monoclinic HfO2 in P21/c, Na on Hf's site, net spin 1 μB at charge 0 and 0 μB at charge -1, in a metastable form at charge 0 by r2SCAN (remark: the host also self-traps holes; from an extrapolated curve; such barriers missed their lab check, and real ones can be far lower) => classical barrier for hole capture at charge state -1 (configuration-coordinate diagram) 0.13 eV, Marcus-theory energy barrier to hole capture, initial charge -1 0.15 eV